Calculated properties

K2CdGeSe2S2 (C2) was studied in DFT-PBEsol, where its mixing energy relative to K2CdGeSe4 and K2CdGeS4 in the I-42m structure equals 4.863 meV per atom.